DFT results

S diffusion in fcc Ir along the Σ3 (112) symmetric tilt grain boundary with tilt axis [11̄0] by PBEsol (remark: the same calculation in r2SCAN missed its lab check) -> Arrhenius activation energy for diffusion along [11̄0], including any point-defect formation term 1.21 eV, Arrhenius activation energy for diffusion along [111̄], including any point-defect formation term 2.65 eV, activation energy in the easiest direction minus the bulk value -1.81 eV, Q_gb,min − Q_bulk + E_seg -2.93 eV
diffusive transport of phosphorus in the bulk of rhodium by PBEsol (remark: the same calculation in r2SCAN missed its lab check) -> activation enthalpy of diffusion, including any defect formation enthalpy 2.51 eV
grain-boundary diffusion of O along the (202̄1)[12̄10] symmetric tilt boundary of hcp Ru by PBEsol (remark: the same calculation in r2SCAN missed its lab check) -> Arrhenius activation energy for diffusion along [12̄10], including any point-defect formation term 1.00 eV, Arrhenius activation energy for diffusion along [101̄4̄], including any point-defect formation term 2.27 eV, activation energy in the easiest direction minus the bulk value -0.04 eV, Q_gb,min − Q_bulk + E_seg -1.34 eV
diffusion of cobalt atoms along the Σ9 coincidence-site-lattice symmetric tilt boundary (114)[11̄0] in fcc copper by RPBE (remark: the same calculation in r2SCAN missed its lab check) -> Arrhenius activation energy for diffusion along [11̄0], including any point-defect formation term 1.27 eV, Arrhenius activation energy for diffusion along [221̄], including any point-defect formation term 1.35 eV, activation energy in the easiest direction minus the bulk value -0.57 eV, Q_gb,min − Q_bulk + E_seg -0.56 eV
O diffusion along the coherent interface of Ir(111) with Ru(0001), matched at 1:1 surface cells, rotated by 0°, Ru strained by 0.5% and 0.5% by RPBE (remark: the same calculation in r2SCAN missed its lab check; an idealized interface) -> Arrhenius activation energy for diffusion along [1̄01], including any point-defect formation term 1.63 eV, Arrhenius activation energy for diffusion along [12̄1], including any point-defect formation term 1.63 eV, activation energy in the easiest direction minus the bulk value -1.00 eV, Q_gb,min − Q_bulk + E_seg -1.72 eV
diffusive transport of tin in the bulk of molybdenum by r2SCAN (remark: this method missed its lab check) -> activation enthalpy of diffusion, including any defect formation enthalpy 4.16 eV